Calculated properties

Ga2Al2As2O9 [Pbam], at 300 K; r2SCAN meta-GGA; percentage contribution of four-phonon processes to the scattering of heat-carrying phonons: 14; tunnelling contribution as a percentage of thermal conductivity: 7
O12Rh2S3 [R-3], at 600 K; r2SCAN meta-GGA; percentage contribution of four-phonon processes to the scattering of heat-carrying phonons: 29; tunnelling contribution as a percentage of thermal conductivity: 42
KPuO2(CO3) [P63/mmc], at 300 K; r2SCAN meta-GGA; percentage contribution of four-phonon processes to the scattering of heat-carrying phonons: 13; tunnelling contribution as a percentage of thermal conductivity: 6
CaO5Se2 [Pbcn], at 300 K; r2SCAN meta-GGA; percentage contribution of four-phonon processes to the scattering of heat-carrying phonons: 25; tunnelling contribution as a percentage of thermal conductivity: 30
La2O13P4 [C2/c], at 300 K; r2SCAN meta-GGA; percentage contribution of four-phonon processes to the scattering of heat-carrying phonons: 6; tunnelling contribution as a percentage of thermal conductivity: 14
KEr(SO4)2 [P21/c], at 300 K; r2SCAN meta-GGA; percentage contribution of four-phonon processes to the scattering of heat-carrying phonons: 11; tunnelling contribution as a percentage of thermal conductivity: 36
NaZnPO4 [P21/c], at 300 K; r2SCAN meta-GGA; percentage contribution of four-phonon processes to the scattering of heat-carrying phonons: 11; tunnelling contribution as a percentage of thermal conductivity: 14
Cs3VO(CO3)(O2)2 [Cm], at 300 K; r2SCAN meta-GGA; percentage contribution of four-phonon processes to the scattering of heat-carrying phonons: 15; tunnelling contribution as a percentage of thermal conductivity: 22
tetragonal Na3O4P, at 300 K; r2SCAN meta-GGA; percentage contribution of four-phonon processes to the scattering of heat-carrying phonons: 35
intermetallic Ce3Au3Bi4 [I-43d], at 300 K; r2SCAN+rVV10; percentage contribution of four-phonon processes to the scattering of heat-carrying phonons: 5; tunnelling contribution as a percentage of thermal conductivity: 9
CaN (calcium nitride) [C2/m], at 300 K; r2SCAN meta-GGA; percentage contribution of four-phonon processes to the scattering of heat-carrying phonons: 4
Na4OsH6 (sodium osmium hydride) [R-3c], at 300 K; r2SCAN meta-GGA; percentage contribution of four-phonon processes to the scattering of heat-carrying phonons: 17
C3GdNa3O9 [Ama2], at 300 K; r2SCAN meta-GGA; percentage contribution of four-phonon processes to the scattering of heat-carrying phonons: 11; tunnelling contribution as a percentage of thermal conductivity: 35
Sr3Co(CN)3 [P63/m], at 300 K; r2SCAN meta-GGA; percentage contribution of four-phonon processes to the scattering of heat-carrying phonons: 13; tunnelling contribution as a percentage of thermal conductivity: 8
CCe2ClN3 [Cmmm], at 600 K; r2SCAN meta-GGA; percentage contribution of four-phonon processes to the scattering of heat-carrying phonons: 18; tunnelling contribution as a percentage of thermal conductivity: 22
O-form O5P2, at 600 K; r2SCAN meta-GGA; percentage contribution of four-phonon processes to the scattering of heat-carrying phonons: 11; tunnelling contribution as a percentage of thermal conductivity: 21
LiH2C5O4 [P-1], at 300 K; r2SCAN meta-GGA; percentage contribution of four-phonon processes to the scattering of heat-carrying phonons: 16; tunnelling contribution as a percentage of thermal conductivity: 15
CaO24P6Ti4 [R-3], at 300 K; r2SCAN meta-GGA; percentage contribution of four-phonon processes to the scattering of heat-carrying phonons: 15; tunnelling contribution as a percentage of thermal conductivity: 38
BCl2O3RbZn2 [R32], at 300 K; r2SCAN meta-GGA; percentage contribution of four-phonon processes to the scattering of heat-carrying phonons: 16; tunnelling contribution as a percentage of thermal conductivity: 13
skutterudite CeFe4P12, at 600 K; r2SCAN meta-GGA; percentage contribution of four-phonon processes to the scattering of heat-carrying phonons: 8
calcite (CCaO3), at 300 K; r2SCAN meta-GGA; percentage contribution of four-phonon processes to the scattering of heat-carrying phonons: 17; tunnelling contribution as a percentage of thermal conductivity: 12
AgO7P2Sc [C2], at 300 K; r2SCAN meta-GGA; percentage contribution of four-phonon processes to the scattering of heat-carrying phonons: 16
V2(SO4)3 [C2/c], at 300 K; r2SCAN+U; percentage contribution of four-phonon processes to the scattering of heat-carrying phonons: 17; tunnelling contribution as a percentage of thermal conductivity: 23
Li2C2N8·2H2O [P-1], at 300 K; r2SCAN+rVV10; percentage contribution of four-phonon processes to the scattering of heat-carrying phonons: 14; tunnelling contribution as a percentage of thermal conductivity: 3
C2Ca11N10 [P42/mnm], at 300 K; r2SCAN meta-GGA; percentage contribution of four-phonon processes to the scattering of heat-carrying phonons: 32
Fe(SO4)F [C2/c], at 600 K; r2SCAN+U; percentage contribution of four-phonon processes to the scattering of heat-carrying phonons: 16; tunnelling contribution as a percentage of thermal conductivity: 19
α-HIO3, at 300 K; r2SCAN+rVV10; percentage contribution of four-phonon processes to the scattering of heat-carrying phonons: 7; tunnelling contribution as a percentage of thermal conductivity: 12
Ni(SCN)2 [C2/m], at 300 K; r2SCAN+rVV10; percentage contribution of four-phonon processes to the scattering of heat-carrying phonons: 12; tunnelling contribution as a percentage of thermal conductivity: 1
C3In2N6 [R-3c], at 300 K; r2SCAN meta-GGA; percentage contribution of four-phonon processes to the scattering of heat-carrying phonons: 6; tunnelling contribution as a percentage of thermal conductivity: 6
PdSO3 [P21/m], at 300 K; r2SCAN+rVV10; percentage contribution of four-phonon processes to the scattering of heat-carrying phonons: 18; tunnelling contribution as a percentage of thermal conductivity: 2
skutterudite As3Ir, at 600 K; r2SCAN meta-GGA; percentage contribution of four-phonon processes to the scattering of heat-carrying phonons: 4
Na3OPS3 [Cmc21], at 300 K; r2SCAN meta-GGA; percentage contribution of four-phonon processes to the scattering of heat-carrying phonons: 16; tunnelling contribution as a percentage of thermal conductivity: 21